Simulation summary

[rev-vdW-DF2//r2SCAN+rVV10] Si(111) terminated with one Cl per outermost Si atom, etch step (*Si)3SiCl + HF(g) → (*Si)2SiClF + *SiH (HF breaking the Si-Si back bond), periodic surface cell, 1.15 nm² in area (remark: r2SCAN+rVV10 missed its lab check on barriers; a higher saddle may lie on the way; other bonds change too): intrinsic barrier from the adsorbed state = 2.19 eV, apparent activation barrier relative to the separated reactants = 2.06 eV, reverse activation energy = 1.80 eV
[HSE06-D3(BJ)//r2SCAN+rVV10 with a ωB97M-V cluster correction] non-crystalline SiO2 with free OH at an areal density of 1.4 nm⁻², etch step (*O)3SiF + HF(g) + HF(g) → (*O)2SiF2 + *OH + HF(g) (HF breaking the Si-O back bond, with a second HF as the proton's relay), cleavage of the 1.66 Å bond of the Si initially coordinated by F at 1.58 Å and O at 1.62, 1.64 and 1.66 Å, cell area 1.45 nm² (remark: r2SCAN+rVV10 missed its lab check on barriers; a lower adsorbed state, with the proton already passed, may exist; one patch of a glass that a learned potential made; one site of one small amorphous model; the surface is metastable, as it has a lower form): ΔE‡ relative to the adsorbed reactants = 1.10 eV
[RPBE//r2SCAN+rVV10] β-Si3N4(0001) substrate with reactive-site densities of 6.0 NH2/nm² and 6.0 NH/nm², reaction N-HfCl3* + NH3 + NH3 → N-HfCl2(NH2)* + NH3·HCl (co-reactant's ligand exchange; following N-H* + HfCl4 → N-HfCl3* + HCl; the grafted Hf is bonded to one N and three NH2 of the surface), slab model with a 1.50 nm² lateral cell (remark: r2SCAN+rVV10 missed its lab check on barriers): forward reaction barrier from the adsorbed state = 0.88 eV, relative energy of the transition state (zero = separated reactants) = 0.57 eV, reverse activation barrier with an intermediate as starting state = 0.56 eV
[HSE06-D3(BJ)//r2SCAN+rVV10] clean Si(001)-2×1, reaction SiH4(g) → SiH3* + H* (dissociative adsorption) at the two atoms of one dimer (bare Ge and bare Ge), 2.36 nm² cell (remark: r2SCAN+rVV10 missed its lab check on barriers): forward reaction barrier from the adsorbed state = 0.67 eV, relative energy of the transition state (zero = separated reactants) = 0.14 eV, reverse activation energy = 1.85 eV, overall energy barrier (largest rise from any state to a later one) = 0.67 eV
[optB88-vdW//r2SCAN+rVV10] hydroxylated monoclinic HfO2(-111), with 2.3 terminal OH and 2.3 bridging OH per nm², reaction SiMe3(NMe2) → SiMe3* + NMe2* (with further changes of bonds; SiMe3(NMe2) = (dimethylamino)trimethylsilane), 1.31 nm² cell (remark: r2SCAN+rVV10 missed its lab check on barriers; a lower path may exist): transition-state energy relative to the adsorbed state = 1.22 eV, ΔE_TS (vs. separated reactants) = 0.01 eV